Relaxed structures from a DFT study of the reaction O-Ni(iPr-amd)* + H2O + H2O → O-Ni(OH)* + HiPr-amd + H2O (co-reactant's ligand exchange; following O-H* + Ni(iPr-amd)2 → O-Ni(iPr-amd)* + HiPr-amd; the grafted Ni is bonded to one O and one OH of the surface; iPr-amd = N,N'-diisopropylacetamidinato) on α-cristobalite SiO2(101) with 4.9 single silanols per nm²

They can include metastable forms and reference structures, such as a clean host or a free molecule. Learned potentials proposed many of the starting structures, and made any amorphous part.

A slab (C8H32N2NiO64Si32, net moment 2 μB), relaxed in r2SCAN+rVV10 with the first 40 atoms held:
139
Lattice="12.8567 0 0 -2.0524 12.6918 0 0 0 27.5" pbc="T T F"
H 7.08 2.814 6
H 3.353 5.987 6
H -0.375 9.16 6
H 8.755 12.333 6
H 1.73 0.184 6.474
H 10.859 3.357 6.474
H 7.132 6.53 6.474
H 3.405 9.703 6.474
O 5.86 1.102 7.332
O 2.133 4.275 7.332
O 11.262 7.448 7.332
O 7.535 10.621 7.332
Si 6.589 2.542 7.355
Si 2.862 5.715 7.355
Si -0.866 8.888 7.355
Si 8.264 12.061 7.355
Si 2.254 0.294 7.843
O 9.266 0.518 7.774
Si 11.383 3.467 7.843
O 5.539 3.691 7.774
Si 7.656 6.64 7.843
O 1.812 6.864 7.774
Si 3.929 9.813 7.843
O 10.942 10.037 7.774
O 0 2.816 7.898
O 9.129 5.989 7.898
O 5.402 9.162 7.898
O 1.675 12.335 7.898
Si 5.232 0.017 8.345
O 2.383 1.84 8.29
Si 1.505 3.19 8.345
O 11.512 5.013 8.29
Si 10.634 6.363 8.345
O 7.785 8.186 8.29
Si 6.907 9.536 8.345
O 4.058 11.358 8.29
O 7.806 2.577 8.414
O 4.078 5.75 8.414
O 0.351 8.923 8.414
O 9.48 12.096 8.414
Si 9.104 1.719 8.858
O 10.409 2.673 8.864
Si 5.377 4.895 8.857
O 6.683 5.845 8.864
Si 1.649 8.066 8.854
O 2.953 9.018 8.865
Si 10.776 11.239 8.852
O -0.774 12.19 8.866
O 5.263 0.646 9.829
O 1.531 3.811 9.831
O 10.666 6.994 9.826
O 6.958 10.167 9.821
O 8.902 1.172 10.365
O 5.174 4.369 10.373
O 1.435 7.508 10.357
O 10.547 10.685 10.353
O 5.492 8.502 11.235
Si 4.627 0.394 11.285
O 0.074 2.147 11.271
Si 0.871 3.56 11.275
O 9.229 5.314 11.258
Si 10.008 6.738 11.27
Si 6.276 9.924 11.256
O 1.757 11.681 11.258
O 3.611 1.607 11.621
O -0.142 4.771 11.606
O 8.983 7.937 11.604
O 5.263 11.134 11.553
Si 9.371 1.324 11.909
Si 5.66 4.551 11.908
Si 1.935 7.683 11.887
Si 11.055 10.845 11.88
O -0.323 10.222 12.027
O 10.858 0.721 12.103
O 7.136 3.931 12.102
O 3.414 7.074 12.068
O 2.038 9.239 12.319
O -1.683 12.4 12.326
O 5.779 0.383 12.41
Si 12.399 1.094 12.39
O 9.481 2.884 12.353
O 2.032 3.562 12.399
Si 8.683 4.284 12.39
O 5.77 6.102 12.365
O 11.171 6.753 12.392
Si 4.942 7.493 12.385
O 7.438 9.923 12.384
Si 1.207 10.62 12.353
O 8.348 0.51 12.85
Si 3.37 2.727 12.766
Si -0.366 5.89 12.759
O 0.916 6.867 12.846
Si 8.752 9.059 12.752
O 10.04 10.032 12.842
Si 5.032 12.167 12.795
O 4.628 3.735 12.851
O 5.176 8.183 13.841
O -0.163 1.713 13.873
O 8.977 4.937 13.861
O 1.405 11.24 13.85
H 12.415 2.621 14.044
H 8.706 5.853 14.007
H 4.949 9.122 13.952
H 1.204 12.173 13.998
O 4.789 11.333 14.128
O 3.136 1.984 14.202
O -0.62 5.131 14.18
O 8.5 8.291 14.17
H 2.203 1.908 14.442
H 6.602 2.378 14.442
H 11.309 5.12 14.446
H 7.584 8.332 14.472
H 8.513 0.919 15.385
C 6.535 2.872 15.414
H 7.181 3.752 15.393
Ni 3.582 11.796 15.431
H 5.5 3.192 15.551
H -0.298 11.981 15.6
H 1.023 9.895 16.113
C 8.409 1.459 16.328
H 9.074 2.323 16.304
N 6.103 0.744 16.509
C 6.965 1.908 16.515
H 1.899 0.72 16.636
C -0.202 12.322 16.632
N 2.273 12.187 16.708
C 4.95 0.627 17.117
H 8.72 0.797 17.137
C 0.997 10.18 17.166
H -1.107 12.022 17.165
C 1.033 11.697 17.289
H 6.886 2.416 17.486
H 0.084 9.779 17.609
H 1.855 9.73 17.667
H 3.392 1.916 17.796
C 4.373 1.57 18.123
H 5.013 2.434 18.274
H 1.018 11.96 18.356
H 4.236 1.063 19.08

A slab (C8H32N2NiO64Si32), relaxed in r2SCAN+rVV10 with the first 40 atoms held:
139
Lattice="12.8567 0 0 -2.0524 12.6918 0 0 0 27.5" pbc="T T F"
H 7.08 2.814 6
H 3.353 5.987 6
H -0.375 9.16 6
H 8.755 12.333 6
H 1.73 0.184 6.474
H 10.859 3.357 6.474
H 7.132 6.53 6.474
H 3.405 9.703 6.474
O 5.86 1.102 7.332
O 2.133 4.275 7.332
O 11.262 7.448 7.332
O 7.535 10.621 7.332
Si 6.589 2.542 7.355
Si 2.862 5.715 7.355
Si -0.866 8.888 7.355
Si 8.264 12.061 7.355
Si 2.254 0.294 7.843
O 9.266 0.518 7.774
Si 11.383 3.467 7.843
O 5.539 3.691 7.774
Si 7.656 6.64 7.843
O 1.812 6.864 7.774
Si 3.929 9.813 7.843
O 10.942 10.037 7.774
O 0 2.816 7.898
O 9.129 5.989 7.898
O 5.402 9.162 7.898
O 1.675 12.335 7.898
Si 5.232 0.017 8.345
O 2.383 1.84 8.29
Si 1.505 3.19 8.345
O 11.512 5.013 8.29
Si 10.634 6.363 8.345
O 7.785 8.186 8.29
Si 6.907 9.536 8.345
O 4.058 11.358 8.29
O 7.806 2.577 8.414
O 4.078 5.75 8.414
O 0.351 8.923 8.414
O 9.48 12.096 8.414
Si 9.105 1.716 8.861
O 10.407 2.675 8.863
Si 5.379 4.896 8.855
O 6.683 5.847 8.865
Si 1.65 8.069 8.854
O 2.956 9.017 8.864
Si 10.775 11.238 8.853
O -0.776 12.189 8.864
O 1.525 3.831 9.822
O 10.649 6.999 9.827
O 6.976 10.192 9.803
O 5.244 0.607 9.85
O 10.54 10.671 10.347
O 8.911 1.158 10.362
O 5.183 4.376 10.377
O 1.455 7.522 10.366
O 0.061 2.153 11.229
O 9.193 5.324 11.242
O 5.437 8.558 11.156
Si 6.23 9.985 11.206
Si 4.598 0.389 11.316
Si 0.839 3.574 11.252
Si 9.965 6.749 11.26
O 1.652 11.724 11.316
O 5.225 11.205 11.446
O 3.645 1.668 11.618
O -0.188 4.781 11.571
O 8.938 7.949 11.59
Si 9.332 1.337 11.919
Si 5.627 4.607 11.918
Si 1.883 7.746 11.911
Si 11.006 10.864 11.885
O -0.39 10.23 12.098
O 10.829 0.778 12.167
O 7.09 4.004 12.198
O 3.374 7.177 12.18
O 9.424 2.908 12.313
O 5.737 6.183 12.303
Si 4.92 7.569 12.32
O 1.975 9.296 12.339
O -1.725 12.426 12.282
Si 12.38 1.131 12.379
O 1.994 3.61 12.382
Si 8.654 4.316 12.402
O 11.124 6.771 12.392
O 7.37 9.952 12.352
Si 1.127 10.674 12.439
O 5.726 0.329 12.466
Si 3.338 2.781 12.747
Si -0.417 5.894 12.725
Si 8.681 9.087 12.717
O 8.298 0.523 12.842
O 0.853 6.895 12.83
O 9.952 10.076 12.833
Si 5.017 12.13 12.788
O 4.559 3.84 12.861
O -0.216 1.844 13.828
O 8.907 5.036 13.849
O 5.203 8.369 13.755
O 1.239 11.36 13.898
H 6.148 8.496 13.967
H 0.7 1.806 14.139
O -0.747 5.146 14.136
O 8.273 8.355 14.122
O 4.933 11.227 14.074
O 2.98 2.061 14.164
H -0.447 4.232 14.226
H 9.821 5.009 14.165
H 8.578 7.449 14.249
H 3.383 1.198 14.319
H 3.633 6.137 14.474
H 1.86 11.029 14.585
Ni 4.133 9.72 14.798
H 5.432 0.443 15.121
H 1.29 6.629 15.217
C 3.966 6.165 15.512
H 5.009 6.477 15.541
H 3.9 5.148 15.905
N 3.157 8.474 15.886
H 3.905 0.409 16.041
N 3.037 10.643 16.042
C 4.994 0.399 16.119
C 1.625 6.604 16.253
C 3.074 7.079 16.334
H 5.464 11.946 16.273
H 1.543 5.578 16.618
H 5.299 1.289 16.671
C 2.829 9.468 16.681
H 0.952 7.232 16.837
C 3.386 11.829 16.837
C 4.873 11.857 17.184
H 3.416 7.024 17.377
H 5.173 10.94 17.699
H 7.144 0.011 17.839
H 2.818 11.767 17.773
C 2.354 9.368 18.096
H 1.486 10.011 18.246
H 2.087 8.35 18.36
H 3.135 9.708 18.781

A slab (H16NiO65Si32), relaxed in r2SCAN+rVV10 with the first 40 atoms held:
114
Lattice="12.8567 0 0 -2.0524 12.6918 0 0 0 27.5" pbc="T T F"
H 7.08 2.814 6
H 3.353 5.987 6
H -0.375 9.16 6
H 8.755 12.333 6
H 1.73 0.184 6.474
H 10.859 3.357 6.474
H 7.132 6.53 6.474
H 3.405 9.703 6.474
O 5.86 1.102 7.332
O 2.133 4.275 7.332
O 11.262 7.448 7.332
O 7.535 10.621 7.332
Si 6.589 2.542 7.355
Si 2.862 5.715 7.355
Si -0.866 8.888 7.355
Si 8.264 12.061 7.355
Si 2.254 0.294 7.843
O 9.266 0.518 7.774
Si 11.383 3.467 7.843
O 5.539 3.691 7.774
Si 7.656 6.64 7.843
O 1.812 6.864 7.774
Si 3.929 9.813 7.843
O 10.942 10.037 7.774
O 0 2.816 7.898
O 9.129 5.989 7.898
O 5.402 9.162 7.898
O 1.675 12.335 7.898
Si 5.232 0.017 8.345
O 2.383 1.84 8.29
Si 1.505 3.19 8.345
O 11.512 5.013 8.29
Si 10.634 6.363 8.345
O 7.785 8.186 8.29
Si 6.907 9.536 8.345
O 4.058 11.358 8.29
O 7.806 2.577 8.414
O 4.078 5.75 8.414
O 0.351 8.923 8.414
O 9.48 12.096 8.414
Si 9.112 1.723 8.842
Si 1.643 8.059 8.843
Si 10.774 11.238 8.847
O 10.409 2.68 8.859
Si 5.378 4.897 8.855
O 6.681 5.848 8.861
O 2.945 9.019 8.868
O -0.771 12.185 8.865
O 1.546 3.832 9.822
O 10.66 7.03 9.813
O 6.947 10.132 9.839
O 5.27 0.57 9.884
O 8.958 1.143 10.333
O 1.381 7.435 10.306
O 10.531 10.676 10.34
O 5.191 4.35 10.363
O 0.118 2.137 11.218
O 9.174 5.436 11.243
Si 4.596 0.356 11.332
Si 0.885 3.562 11.262
Si 10.006 6.819 11.271
O 5.381 8.626 11.334
Si 6.291 9.964 11.302
O 1.637 11.702 11.303
O -0.148 4.746 11.615
O 9.033 8.048 11.627
O 5.424 11.3 11.572
O 3.698 1.64 11.692
Si 9.452 1.454 11.841
Si 1.916 7.605 11.818
Si 5.702 4.607 11.884
Si 11.026 10.869 11.863
O 3.393 6.999 11.95
O -0.391 10.144 12.025
O 10.89 0.779 12.136
O 9.604 3.028 12.127
O 7.159 3.953 12.098
O 2.02 9.19 12.164
O -1.626 12.426 12.24
O 5.811 6.175 12.252
Si 1.138 10.521 12.276
Si 12.449 1.115 12.366
O 2.05 3.565 12.383
Si 8.702 4.352 12.354
O 11.188 6.775 12.371
Si 4.875 7.495 12.392
O 7.429 9.917 12.44
O 5.67 0.155 12.573
O 8.323 0.821 12.802
Si 3.415 2.809 12.787
Si -0.385 5.878 12.752
O 0.908 6.853 12.83
Si 8.776 9.117 12.823
Si 5.21 12.309 12.822
O 4.657 3.832 12.854
O 10.005 10.167 12.879
O -0.175 1.8 13.826
O 1.349 11.13 13.82
O 8.862 4.934 13.853
O 4.951 8.028 13.905
Ni 3.254 11.397 14.028
H 0.708 1.722 14.205
O 3.089 2.166 14.246
H 9.75 5.115 14.183
O -0.74 5.178 14.173
H 4.327 8.714 14.241
H -0.426 4.279 14.321
O 8.686 8.433 14.278
O 5.032 11.659 14.26
H 7.882 7.959 14.509
H 1.273 10.477 14.541
H 3.814 1.878 14.804
O 3.203 9.93 15.061
H 3.841 10.078 15.77

A slab (H16NiO65Si32), relaxed in r2SCAN+rVV10 with the first 40 atoms held:
114
Lattice="12.8567 0 0 -2.0524 12.6918 0 0 0 27.5" pbc="T T F"
H 7.08 2.814 6
H 3.353 5.987 6
H -0.375 9.16 6
H 8.755 12.333 6
H 1.73 0.184 6.474
H 10.859 3.357 6.474
H 7.132 6.53 6.474
H 3.405 9.703 6.474
O 5.86 1.102 7.332
O 2.133 4.275 7.332
O 11.262 7.448 7.332
O 7.535 10.621 7.332
Si 6.589 2.542 7.355
Si 2.862 5.715 7.355
Si -0.866 8.888 7.355
Si 8.264 12.061 7.355
Si 2.254 0.294 7.843
O 9.266 0.518 7.774
Si 11.383 3.467 7.843
O 5.539 3.691 7.774
Si 7.656 6.64 7.843
O 1.812 6.864 7.774
Si 3.929 9.813 7.843
O 10.942 10.037 7.774
O 0 2.816 7.898
O 9.129 5.989 7.898
O 5.402 9.162 7.898
O 1.675 12.335 7.898
Si 5.232 0.017 8.345
O 2.383 1.84 8.29
Si 1.505 3.19 8.345
O 11.512 5.013 8.29
Si 10.634 6.363 8.345
O 7.785 8.186 8.29
Si 6.907 9.536 8.345
O 4.058 11.358 8.29
O 7.806 2.577 8.414
O 4.078 5.75 8.414
O 0.351 8.923 8.414
O 9.48 12.096 8.414
Si 9.112 1.724 8.842
Si 1.643 8.059 8.843
Si 10.774 11.238 8.847
O 10.409 2.68 8.859
Si 5.378 4.897 8.856
O 6.681 5.848 8.861
O 2.945 9.019 8.868
O -0.771 12.185 8.865
O 1.547 3.832 9.821
O 10.66 7.029 9.814
O 6.948 10.132 9.839
O 5.271 0.571 9.884
O 8.958 1.144 10.333
O 1.378 7.437 10.307
O 10.529 10.677 10.339
O 5.192 4.351 10.364
O 0.117 2.138 11.215
O 9.17 5.434 11.24
Si 4.595 0.354 11.331
Si 0.884 3.562 11.261
Si 10.004 6.817 11.271
O 5.381 8.623 11.331
Si 6.29 9.961 11.301
O 1.638 11.699 11.297
O -0.149 4.747 11.61
O 9.031 8.046 11.629
O 5.423 11.296 11.569
O 3.697 1.637 11.693
Si 9.45 1.452 11.843
Si 1.912 7.606 11.82
Si 5.698 4.607 11.887
Si 11.023 10.871 11.863
O 3.389 7 11.951
O -0.393 10.146 12.024
O 10.889 0.781 12.138
O 9.599 3.027 12.132
O 7.156 3.954 12.104
O 2.016 9.19 12.169
O -1.627 12.428 12.24
O 5.806 6.175 12.258
Si 1.136 10.523 12.275
Si 12.448 1.117 12.365
O 2.048 3.566 12.383
Si 8.7 4.353 12.354
O 11.184 6.77 12.374
Si 4.871 7.495 12.393
O 7.427 9.914 12.44
O 5.669 0.152 12.572
O 8.322 0.815 12.803
Si 3.411 2.806 12.787
Si -0.386 5.875 12.751
O 0.905 6.852 12.83
Si 8.775 9.117 12.824
Si 5.21 12.302 12.821
O 4.653 3.829 12.854
O 10.002 10.17 12.878
O -0.173 1.805 13.824
O 1.342 11.143 13.815
O 8.864 4.941 13.851
O 4.945 8.031 13.904
Ni 3.249 11.403 14.025
H 0.712 1.73 14.2
O 3.077 2.164 14.244
H 9.754 5.11 14.182
O -0.736 5.168 14.17
H 4.329 8.721 14.241
H -0.423 4.269 14.315
O 8.689 8.437 14.28
O 5.03 11.647 14.256
H 7.923 7.895 14.487
H 1.27 10.494 14.541
H 3.793 1.812 14.776
O 3.179 9.946 15.069
H 3.802 10.104 15.789

A slab (H16NiO65Si32), relaxed in r2SCAN+rVV10 with the first 40 atoms held:
114
Lattice="12.8567 0 0 -2.0524 12.6918 0 0 0 27.5" pbc="T T F"
H 7.08 2.814 6
H 3.353 5.987 6
H -0.375 9.16 6
H 8.755 12.333 6
H 1.73 0.184 6.474
H 10.859 3.357 6.474
H 7.132 6.53 6.474
H 3.405 9.703 6.474
O 5.86 1.102 7.332
O 2.133 4.275 7.332
O 11.262 7.448 7.332
O 7.535 10.621 7.332
Si 6.589 2.542 7.355
Si 2.862 5.715 7.355
Si -0.866 8.888 7.355
Si 8.264 12.061 7.355
Si 2.254 0.294 7.843
O 9.266 0.518 7.774
Si 11.383 3.467 7.843
O 5.539 3.691 7.774
Si 7.656 6.64 7.843
O 1.812 6.864 7.774
Si 3.929 9.813 7.843
O 10.942 10.037 7.774
O 0 2.816 7.898
O 9.129 5.989 7.898
O 5.402 9.162 7.898
O 1.675 12.335 7.898
Si 5.232 0.017 8.345
O 2.383 1.84 8.29
Si 1.505 3.19 8.345
O 11.512 5.013 8.29
Si 10.634 6.363 8.345
O 7.785 8.186 8.29
Si 6.907 9.536 8.345
O 4.058 11.358 8.29
O 7.806 2.577 8.414
O 4.078 5.75 8.414
O 0.351 8.923 8.414
O 9.48 12.096 8.414
Si 9.112 1.723 8.841
Si 1.643 8.059 8.843
Si 10.774 11.238 8.848
O 10.409 2.681 8.859
Si 5.378 4.897 8.855
O 6.681 5.848 8.861
O 2.945 9.02 8.868
O -0.771 12.185 8.865
O 1.545 3.833 9.821
O 10.658 7.029 9.814
O 6.946 10.136 9.837
O 5.271 0.571 9.884
O 8.96 1.141 10.332
O 1.385 7.435 10.307
O 10.53 10.677 10.34
O 5.191 4.349 10.363
O 0.116 2.141 11.218
O 9.168 5.441 11.25
Si 4.595 0.359 11.331
Si 0.883 3.566 11.262
Si 10.004 6.822 11.273
O 5.382 8.628 11.331
Si 6.288 9.968 11.299
O 1.635 11.706 11.302
O -0.148 4.751 11.612
O 9.034 8.055 11.629
O 5.418 11.302 11.567
O 3.698 1.644 11.69
Si 9.451 1.455 11.84
Si 1.916 7.609 11.82
Si 5.7 4.607 11.884
Si 11.024 10.871 11.864
O 3.394 7.006 11.962
O -0.392 10.148 12.027
O 10.889 0.782 12.139
O 9.602 3.03 12.121
O 7.157 3.95 12.099
O 5.811 6.176 12.248
O 2.019 9.195 12.162
O -1.628 12.429 12.24
Si 1.137 10.525 12.275
Si 12.448 1.119 12.367
O 2.048 3.57 12.383
Si 8.699 4.352 12.356
O 11.186 6.777 12.374
Si 4.88 7.497 12.392
O 7.427 9.928 12.435
O 5.668 0.158 12.573
O 8.322 0.822 12.801
Si 3.412 2.811 12.786
Si -0.385 5.881 12.752
O 0.906 6.858 12.83
Si 8.77 9.124 12.823
Si 5.208 12.31 12.819
O 4.654 3.835 12.854
O 10.005 10.168 12.881
O -0.174 1.804 13.826
O 1.348 11.135 13.819
O 8.856 4.923 13.858
O 4.969 8.034 13.904
Ni 3.255 11.397 14.028
H 0.713 1.732 14.2
O 3.079 2.167 14.242
H 9.741 5.12 14.189
O -0.735 5.178 14.173
H 4.342 8.715 14.241
H -0.427 4.277 14.317
O 8.658 8.44 14.276
O 5.034 11.656 14.256
H 7.82 8.038 14.521
H 1.264 10.485 14.541
H 3.799 1.833 14.783
O 3.204 9.93 15.061
H 3.843 10.08 15.769

A slab (H16NiO65Si32, net moment 2 μB), relaxed in r2SCAN+rVV10 with the first 40 atoms held:
114
Lattice="12.8567 0 0 -2.0524 12.6918 0 0 0 27.5" pbc="T T F"
H 7.08 2.814 6
H 3.353 5.987 6
H -0.375 9.16 6
H 8.755 12.333 6
H 1.73 0.184 6.474
H 10.859 3.357 6.474
H 7.132 6.53 6.474
H 3.405 9.703 6.474
O 5.86 1.102 7.332
O 2.133 4.275 7.332
O 11.262 7.448 7.332
O 7.535 10.621 7.332
Si 6.589 2.542 7.355
Si 2.862 5.715 7.355
Si -0.866 8.888 7.355
Si 8.264 12.061 7.355
Si 2.254 0.294 7.843
O 9.266 0.518 7.774
Si 11.383 3.467 7.843
O 5.539 3.691 7.774
Si 7.656 6.64 7.843
O 1.812 6.864 7.774
Si 3.929 9.813 7.843
O 10.942 10.037 7.774
O 0 2.816 7.898
O 9.129 5.989 7.898
O 5.402 9.162 7.898
O 1.675 12.335 7.898
Si 5.232 0.017 8.345
O 2.383 1.84 8.29
Si 1.505 3.19 8.345
O 11.512 5.013 8.29
Si 10.634 6.363 8.345
O 7.785 8.186 8.29
Si 6.907 9.536 8.345
O 4.058 11.358 8.29
O 7.806 2.577 8.414
O 4.078 5.75 8.414
O 0.351 8.923 8.414
O 9.48 12.096 8.414
Si 1.645 8.061 8.84
Si 10.783 11.24 8.85
Si 9.107 1.719 8.854
O 10.409 2.675 8.862
Si 5.378 4.893 8.851
O 6.679 5.85 8.863
O 2.948 9.019 8.869
O -0.77 12.194 8.865
O 5.226 0.639 9.831
O 1.56 3.855 9.812
O 10.654 7.018 9.819
O 6.898 10.159 9.837
O 5.2 4.317 10.35
O 1.397 7.433 10.305
O 8.939 1.141 10.353
O 10.631 10.67 10.355
O 0.169 2.157 11.21
Si 4.679 0.482 11.332
Si 0.905 3.595 11.255
O 9.233 5.389 11.285
Si 10.022 6.8 11.287
Si 6.292 9.973 11.325
O 5.469 8.579 11.375
O 1.88 11.738 11.485
O -0.143 4.77 11.599
O 9.031 8.019 11.644
O 3.634 1.668 11.66
O 5.317 11.214 11.675
Si 1.961 7.597 11.805
Si 9.48 1.383 11.865
Si 5.732 4.552 11.864
O 3.43 6.955 11.932
Si -1.716 10.884 11.876
O 10.955 0.756 12.064
O 7.188 3.899 12.076
O 2.133 9.175 12.143
O -0.241 10.243 12.104
O 9.607 2.956 12.194
O 5.866 6.123 12.215
Si 12.492 1.125 12.343
O -1.564 12.447 12.251
O 5.901 0.591 12.367
O 2.06 3.636 12.387
Si 8.723 4.298 12.374
O 11.219 6.803 12.376
Si 4.919 7.424 12.369
O 7.499 9.98 12.398
Si 1.313 10.536 12.373
Si -0.355 5.898 12.746
Si 3.403 2.828 12.77
O 4.677 3.813 12.849
O 0.944 6.868 12.825
Si 8.827 9.147 12.797
Si 5.123 12.367 12.814
O 8.474 0.634 12.875
O 10.108 10.135 12.854
O -0.171 1.82 13.808
O 8.845 4.892 13.875
O 4.972 7.934 13.904
O 1.602 10.943 13.972
H 0.715 1.764 14.187
O 3.063 2.183 14.229
H 9.728 5.086 14.211
O -0.693 5.184 14.166
O 4.801 11.733 14.247
H -0.415 4.268 14.275
O 8.701 8.506 14.274
H 4.142 8.186 14.351
H 7.924 7.976 14.469
H 1.204 10.307 14.589
H 3.78 1.774 14.718
Ni 3.541 10.627 14.785
O 2.826 9.092 15.393
H 3.212 8.725 16.194

A slab (H16NiO65Si32, net moment 2 μB), relaxed in r2SCAN+rVV10 with the first 40 atoms held:
114
Lattice="12.8567 0 0 -2.0524 12.6918 0 0 0 27.5" pbc="T T F"
H 7.08 2.814 6
H 3.353 5.987 6
H -0.375 9.16 6
H 8.755 12.333 6
H 1.73 0.184 6.474
H 10.859 3.357 6.474
H 7.132 6.53 6.474
H 3.405 9.703 6.474
O 5.86 1.102 7.332
O 2.133 4.275 7.332
O 11.262 7.448 7.332
O 7.535 10.621 7.332
Si 6.589 2.542 7.355
Si 2.862 5.715 7.355
Si -0.866 8.888 7.355
Si 8.264 12.061 7.355
Si 2.254 0.294 7.843
O 9.266 0.518 7.774
Si 11.383 3.467 7.843
O 5.539 3.691 7.774
Si 7.656 6.64 7.843
O 1.812 6.864 7.774
Si 3.929 9.813 7.843
O 10.942 10.037 7.774
O 0 2.816 7.898
O 9.129 5.989 7.898
O 5.402 9.162 7.898
O 1.675 12.335 7.898
Si 5.232 0.017 8.345
O 2.383 1.84 8.29
Si 1.505 3.19 8.345
O 11.512 5.013 8.29
Si 10.634 6.363 8.345
O 7.785 8.186 8.29
Si 6.907 9.536 8.345
O 4.058 11.358 8.29
O 7.806 2.577 8.414
O 4.078 5.75 8.414
O 0.351 8.923 8.414
O 9.48 12.096 8.414
Si 1.648 8.065 8.849
Si 10.78 11.241 8.846
Si 9.107 1.717 8.859
O 10.408 2.675 8.863
Si 5.376 4.891 8.859
O 6.68 5.845 8.864
O 2.951 9.021 8.867
O -0.77 12.191 8.866
O 5.231 0.659 9.825
O 1.538 3.853 9.809
O 10.639 6.998 9.829
O 6.953 10.159 9.828
O 1.425 7.501 10.346
O 10.591 10.676 10.347
O 8.94 1.135 10.358
O 5.172 4.334 10.364
O 0.138 2.146 11.213
Si 4.635 0.425 11.298
Si 0.885 3.584 11.252
O 9.236 5.334 11.294
Si 10.005 6.758 11.293
O 5.491 8.506 11.264
Si 6.298 9.913 11.277
O 1.826 11.672 11.32
O -0.158 4.763 11.6
O 5.285 11.128 11.59
O 3.59 1.587 11.685
O 8.995 7.965 11.651
Si 9.433 1.335 11.893
Si 5.671 4.515 11.899
Si 1.951 7.643 11.868
Si 11.082 10.879 11.87
O 3.425 7.025 12.02
O 10.924 0.751 12.12
O 7.144 3.89 12.083
O -0.298 10.24 12.083
O 9.522 2.9 12.271
O 5.787 6.073 12.316
O 2.086 9.211 12.291
Si 1.246 10.573 12.339
O -1.605 12.435 12.275
O 5.837 0.453 12.37
Si 12.468 1.13 12.367
O 2.056 3.624 12.359
Si 8.678 4.273 12.394
O 11.198 6.782 12.385
Si 4.948 7.448 12.37
O 7.448 9.915 12.41
Si 3.345 2.751 12.8
Si -0.369 5.885 12.753
O 0.922 6.864 12.837
Si 8.794 9.098 12.801
O 10.052 10.116 12.838
Si 5.079 12.229 12.767
O 8.42 0.516 12.85
O 4.643 3.715 12.861
O -0.151 1.831 13.819
O 8.794 4.904 13.882
O 5.133 8.072 13.858
O 1.468 11.17 13.889
H 5.027 9.022 13.989
H 0.771 1.869 14.121
O 4.725 11.476 14.147
O 2.895 2.115 14.213
H 9.676 5.089 14.223
O -0.701 5.167 14.172
H -0.418 4.253 14.285
O 8.687 8.466 14.281
H 0.747 11.681 14.28
H 7.957 7.867 14.46
H 3.427 1.481 14.76
Ni 3.132 11.805 14.907
O 4.09 0.303 15.711
H 4.432 0.73 16.501

A slab (H16NiO65Si32, net moment 2 μB), relaxed in r2SCAN+rVV10 with the first 40 atoms held:
114
Lattice="12.8567 0 0 -2.0524 12.6918 0 0 0 27.5" pbc="T T F"
H 7.08 2.814 6
H 3.353 5.987 6
H -0.375 9.16 6
H 8.755 12.333 6
H 1.73 0.184 6.474
H 10.859 3.357 6.474
H 7.132 6.53 6.474
H 3.405 9.703 6.474
O 5.86 1.102 7.332
O 2.133 4.275 7.332
O 11.262 7.448 7.332
O 7.535 10.621 7.332
Si 6.589 2.542 7.355
Si 2.862 5.715 7.355
Si -0.866 8.888 7.355
Si 8.264 12.061 7.355
Si 2.254 0.294 7.843
O 9.266 0.518 7.774
Si 11.383 3.467 7.843
O 5.539 3.691 7.774
Si 7.656 6.64 7.843
O 1.812 6.864 7.774
Si 3.929 9.813 7.843
O 10.942 10.037 7.774
O 0 2.816 7.898
O 9.129 5.989 7.898
O 5.402 9.162 7.898
O 1.675 12.335 7.898
Si 5.232 0.017 8.345
O 2.383 1.84 8.29
Si 1.505 3.19 8.345
O 11.512 5.013 8.29
Si 10.634 6.363 8.345
O 7.785 8.186 8.29
Si 6.907 9.536 8.345
O 4.058 11.358 8.29
O 7.806 2.577 8.414
O 4.078 5.75 8.414
O 0.351 8.923 8.414
O 9.48 12.096 8.414
Si 1.65 8.064 8.847
Si 9.104 1.721 8.855
O 10.409 2.674 8.862
Si 5.377 4.89 8.852
O 6.679 5.847 8.863
O 2.95 9.022 8.868
Si 10.781 11.24 8.856
O -0.772 12.194 8.864
O 5.269 0.665 9.813
O 1.537 3.828 9.825
O 10.667 7.009 9.82
O 6.887 10.163 9.833
O 5.176 4.303 10.342
O 1.443 7.48 10.341
O 8.91 1.175 10.36
O 10.614 10.689 10.37
Si 4.62 0.481 11.266
O 0.061 2.22 11.283
Si 0.878 3.619 11.276
O 9.182 5.401 11.268
Si 9.998 6.8 11.268
Si 6.256 9.984 11.311
O 1.748 11.763 11.299
O 5.477 8.565 11.376
O 3.595 1.692 11.546
O -0.112 4.853 11.591
O 9.012 8.034 11.583
O 5.266 11.213 11.642
Si 9.399 1.391 11.89
Si 5.685 4.521 11.865
Si 1.956 7.679 11.86
Si 11.078 10.904 11.908
O 10.869 0.755 12.097
O 7.156 3.892 12.07
O 3.417 7.053 12.081
O 5.82 6.09 12.212
O 2.077 9.262 12.211
O -0.293 10.305 12.162
O 9.554 2.962 12.268
Si 1.264 10.637 12.339
O -1.665 12.468 12.3
O 5.77 0.508 12.382
Si 12.402 1.151 12.392
O 2.038 3.625 12.404
Si 8.684 4.316 12.371
O 11.166 6.803 12.388
Si 4.956 7.441 12.427
O 7.468 10.018 12.383
Si 3.371 2.768 12.741
O 4.644 3.756 12.844
Si -0.367 5.951 12.756
Si 8.763 9.131 12.753
Si 5.033 12.332 12.815
O 8.355 0.648 12.861
O 0.907 6.951 12.858
O 10.057 10.101 12.865
O -0.164 1.752 13.88
O 8.952 4.924 13.86
O 5.17 7.951 13.941
O 1.664 11.168 13.876
O 3.142 1.946 14.13
H 12.395 2.649 14.075
H 8.626 5.811 14.053
O 8.498 8.338 14.15
H 1.49 12.102 14.071
O -0.605 5.183 14.171
O 4.753 11.653 14.228
H 2.23 1.952 14.446
H 11.335 5.184 14.471
H 4.363 8.143 14.489
H 7.598 8.411 14.49
Ni 3.467 10.523 14.729
H 2.174 8.498 14.959
O 3.032 8.854 15.209
